{"formula": "Sc3AlO3N2", "sg": "P3m1, no. 156", "xc": "r²SCAN", "calculated density [g/cm^3]": 4.06, "E_coh [eV/atom]": 6.68}